HSE06 predicts that Fe on Ga's site next to Ge on Ga's site in beta-Ga2O3 (space group C2/m) (in its lowest form at each charge) (remark: its two charges lie on unlike sites or axes; not checked against measurements) has a trap level Et − Ev (+1/0) of 3.29 eV, a pressure coefficient of the energy separation from the VBM up to the (+1/0) level of 18 meV/GPa and a pressure coefficient of the energy separation from the (+1/0) level up to the CBM of 28 meV/GPa. r2SCAN with HSE06 band edges gives Pd_Ga in ordered Ga0.125Al0.875N (space group #8) (chemically ordered alloy) (remark: less sure for a partly filled d or f shell; the host's gap may be too narrow) a trap level Et − Ev (-1/-2) of 3.71 eV and a trap depth Ec − Et (-1/-2) of 1.52 eV. dielectric-dependent range-separated hybrid r2SCAN predicts that the F-on-Se substitutional defect in suspended monolayer 2H-WSe2 subjected to 2% equibiaxial tension (remark: such values missed their lab check) has a trap level Et − Ev (+1/0) of 1.08 eV, a trap depth Ec − Et (+1/0) of 1.21 eV and a (+1/0) charge transition level relative to the vacuum level of -4.77 eV. r2SCAN+rVV10 on r2SCAN geometries predicts that Co interstitial in a-MgAl2O4 (energetically preferred site of each cell, arithmetic mean over cells) (remark: not checked against measurements; a learned potential made the glass) has a trap level Et − Ev (+2/+1) of 2.04 eV, a trap level Et − Ev (+1/0) of 3.45 eV and a trap level Et − Ev (0/-1) of 3.61 eV. HSE06 predicts that the Te_S + V_S pair on opposite faces of a free-standing 2H-MoS2 monolayer (remark: such values missed their lab check) has a trap level Et − Ev (+1/0) of -0.09 eV, a trap depth Ec − Et (+1/0) of 2.31 eV, a (+1/0) charge transition level relative to the vacuum level of -6.46 eV, a trap level Et − Ev (0/-1) of 1.73 eV, a trap depth Ec − Et (0/-1) of 0.49 eV and a (0/-1) charge transition level relative to the vacuum level of -4.65 eV. DD-r2SCAN gives W_Hf-v_O in m-HfO2 (on O bonded to 3 Hf at 2.08 Å on average, magnetization 3 μB per cell at charge -1 and 2 μB per cell at charge -2) (remark: the spin is unsure) a trap level Et − Ev (-1/-2) of 5.43 eV and a trap depth Ec − Et (-1/-2) of 1.15 eV. DD-RSH-CAM predicts that Zr_In in ordered In0.25Al0.75As (space group #215) (chemically ordered alloy) (remark: less sure for a partly filled d or f shell; a lower state may be missing; this method missed its lab check) has a trap level Et − Ev (+1/0) of 1.45 eV and a trap depth Ec − Et (+1/0) of 0.80 eV. DD-RSH-CAM gives Pd on Ge's site in alpha-quartz GeO2 (space group P3121) (remark: not converged with the cell's size; less sure for a partly filled d or f shell; the carriers may be the host's own; a charge may not be stable; the host's gap may be too wide) a trap level Et − Ev (+4/+3) of 1.68 eV and a trap depth Ec − Et (+4/+3) of 6.70 eV. HSE06 gives As_Zr in monoclinic ZrO2 (spin magnetic moments of 1 and 0 μB in charge states 0 and -1, respectively) (remark: one charge is never the lowest (negative U)) a trap level Et − Ev (0/-1) of 1.82 eV and a trap depth Ec − Et (0/-1) of 3.47 eV. r2SCAN+rVV10 + spin-orbit coupling gives an adatom of K on free-standing monolayer 1T-SnSe2 (remark: a shallow level, mostly set by the cell's size; depends on the cell's size; such values missed their lab check) a trap level Et − Ev (+1/0) of 0.78 eV, a trap depth Ec − Et (+1/0) of 0.30 eV and a (+1/0) charge transition level relative to the vacuum level of -5.52 eV. r2SCAN predicts that P_Si-P_Si in low quartz (SiO2) (spin magnetic moments of 1 and 0 μB in charge states -1 and -2, respectively, metastable in charge state -2) (remark: one charge is never the lowest (negative U); it has rearranged away from the named sites; this method missed its lab check) has a trap level Et − Ev (-1/-2) of 5.69 eV and a trap depth Ec − Et (-1/-2) of 0.92 eV. DD-r2SCAN predicts that Pd_Mg in MgO (space group #225) (spin magnetic moments of 1 and 2 μB in charge states +1 and 0, respectively) has a trap level Et − Ev (+1/0) of 2.90 eV and a trap depth Ec − Et (+1/0) of 5.72 eV. HISS gives Be_Ga-Zn_Ga in wurtzite GaN (space group #186) (spin magnetic moments of 0 and 1 μB in charge states 0 and -1, respectively) (remark: one charge is never the lowest (negative U); this method missed its lab check) a trap level Et − Ev (0/-1) of 0.70 eV and a trap depth Ec − Et (0/-1) of 3.36 eV. HISS gives Hf_In-F_i in ZnGaInO4 (space group #10) (with an ordered cation distribution, In sublattice site surrounded by 6 O at 2.19 Å on average, net spin moment 0 μB when the charge is +2 and 1 μB when it is +1) (remark: the same atoms are lower as another defect; this method missed its lab check) a trap level Et − Ev (+2/+1) of 0.72 eV and a trap depth Ec − Et (+2/+1) of 3.32 eV. HSE06 gives Cu on Ti's site in tetragonal SrTiO3 (space group I4/mcm) (net spin 0 μB at charge +1 and 1 μB at charge 0) (remark: depends on the cell's size; the host itself traps this carrier about as well; may include a distortion of the host itself) a trap level Et − Ev (+1/0) of 0.62 eV and a trap depth Ec − Et (+1/0) of 2.73 eV. r2SCAN gives Hf_Si-v_N in beta-Si3N4 (on N bonded to 3 Si at 1.73 Å on average, magnetization 1 μB per cell at charge 0 and 0 μB per cell at charge -1) (remark: this method missed its lab check) a trap level Et − Ev (0/-1) of 2.39 eV and a trap depth Ec − Et (0/-1) of 2.60 eV. G0W0@r2SCAN + r2SCAN relaxation energies gives Pt_B in cubic BAs (space group #216) (remark: spin-orbit coupling matters here, and is left out; less sure for a partly filled d or f shell; not converged with the cell's size; not checked against measurements) a trap level Et − Ev (+1/0) of 0.59 eV and a trap level Et − Ev (0/-1) of 1.37 eV. HSE06 gives Al_Sb in stibnite (Sb2S3) (at the 4c position, 5 × S at ⟨d⟩ = 2.70 Å) (remark: a charge may not be stable; a lower state may be missing) a trap level Et − Ev (0/-2) of 1.57 eV and a trap depth Ec − Et (0/-2) of 0.27 eV. r2SCAN+rVV10 on r2SCAN geometries predicts that an extra Ti atom in amorphous HfO2 (mean over cells' lowest sites) (remark: not checked against measurements; a learned potential made the glass; an electronic state is unsure; charge or spin leaves the guest in some cells) has a trap level Et − Ev (+2/+1) of 3.23 eV and a trap level Et − Ev (+1/0) of 3.71 eV. HSE06 predicts that interstitial Mo in galena (PbS) (space group Fm-3m) (remark: a lower state may be missing; spin-orbit coupling matters here, and is left out; less sure for a partly filled d or f shell; a charge may not be stable; this method missed its lab check) has a trap level Et − Ev (+3/+2) of 0.67 eV, a trap depth Ec − Et (+3/+2) of 0.14 eV, a trap level Et − Ev (+2/+1) of 0.73 eV and a trap depth Ec − Et (+2/+1) of 0.07 eV. HSE06 predicts that Be_C-O_C in diamond (C) (lowest-energy configuration for each charge state) has a trap level Et − Ev (0/-1) of 2.32 eV, a pressure coefficient of the energy separation from the VBM up to the (0/-1) level of 9 meV/GPa and a pressure coefficient of the energy separation from the (0/-1) level up to the CBM of -4 meV/GPa. DD-RSH-CAM predicts that Fe_i in ordered AlSb0.125As0.875 (space group #216) (chemically ordered alloy) (remark: a lower state may be missing; less sure for a partly filled d or f shell; this method missed its lab check) has a trap level Et − Ev (+2/+1) of 0.78 eV and a trap depth Ec − Et (+2/+1) of 1.00 eV. rev-vdW-DF2 gives carbon occupying one sulfur site in a single layer of 2H-WS2 in vacuum with both in-plane lattice constants reduced by 2% (remark: such values missed their lab check) a trap level Et − Ev (0/-1) of 1.14 eV, a trap depth Ec − Et (0/-1) of 0.74 eV, a (0/-1) charge transition level relative to the vacuum level of -4.71 eV, a trap level Et − Ev (-1/-2) of 2.43 eV, a trap depth Ec − Et (-1/-2) of -0.56 eV and a (-1/-2) charge transition level relative to the vacuum level of -3.41 eV. r2SCAN predicts that C_O-N_O in alpha-Al2O3 (lowest-energy configuration for each charge state) (remark: the spin is unsure; not checked against measurements) has a trap level Et − Ev (+1/0) of 2.75 eV, a pressure coefficient of the energy separation from the VBM up to the (+1/0) level of -3 meV/GPa and a pressure coefficient of the energy separation from the (+1/0) level up to the CBM of 53 meV/GPa. HISS predicts that In_P in zinc-blende InP (spin magnetic moments of 2 and 3 μB in charge states +2 and +1, respectively) (remark: the spin is unsure; this method missed its lab check) has a trap level Et − Ev (+2/+1) of 0.30 eV and a trap depth Ec − Et (+2/+1) of 1.43 eV. HSE06 gives As_O in rhombohedral YOF (remark: an unsure finite-size correction; the carriers may be the host's own; a charge may not be stable; the host's gap may be too narrow; not checked against measurements) a trap level Et − Ev (+7/+5) of 1.15 eV and a trap depth Ec − Et (+7/+5) of 5.48 eV. DD-RSH-CAM gives Pb_Al in ordered Ga0.75Al0.25P (space group #215) (chemically ordered alloy) (remark: spin-orbit coupling matters here, and is left out; this method missed its lab check) a trap level Et − Ev (+1/0) of 1.90 eV and a trap depth Ec − Et (+1/0) of 0.48 eV. r2SCAN with HSE06 band edges predicts that interstitial W in MgAl2O4 spinel (space group Fd-3m) (remark: a lower state may be missing; spin-orbit coupling matters here, and is left out; less sure for a partly filled d or f shell; the host's gap may be too narrow) has a trap level Et − Ev (-1/-2) of 6.86 eV and a trap depth Ec − Et (-1/-2) of 0.32 eV. r2SCAN predicts that Au_Si-Ga_Si in diamond cubic Si (spin magnetic moments of 1 and 0 μB in charge states -1 and -2, respectively) (remark: one charge would lose its carrier to a band; this method missed its lab check) has a trap level Et − Ev (-1/-2) of 0.91 eV and a trap depth Ec − Et (-1/-2) of -0.14 eV. r2SCAN predicts that Ga on Si's site next to interstitial H in 4H-SiC (space group P63mc) (on the quasi-cubic site of Si, net spin 1 μB at charge -1 and 0 μB at charge -2) (remark: one charge is never the lowest (negative U); the pair isn't bound at some charges; this method missed its lab check) has a trap level Et − Ev (-1/-2) of 1.23 eV and a trap depth Ec − Et (-1/-2) of 1.37 eV. r2SCAN gives Na_Zn-Na_Zn in zinc-blende ZnS (lowest-energy configuration for each charge state) (remark: the pair may not be bound; not checked against measurements) a trap level Et − Ev (0/-2) of 0.51 eV, a pressure coefficient of the energy separation from the VBM up to the (0/-2) level of 7 meV/GPa and a pressure coefficient of the energy separation from the (0/-2) level up to the CBM of 51 meV/GPa. r2SCAN+rVV10 with HSE06 band edges predicts that Mn_i in ZnTe (space group #216) (remark: a lower state may be missing; the guest may have taken a host atom's site; spin-orbit coupling matters here, and is left out; less sure for a partly filled d or f shell) has a trap level Et − Ev (+2/+1) of 0.89 eV, a trap depth Ec − Et (+2/+1) of 1.44 eV, a trap level Et − Ev (+1/0) of 1.41 eV and a trap depth Ec − Et (+1/0) of 0.92 eV.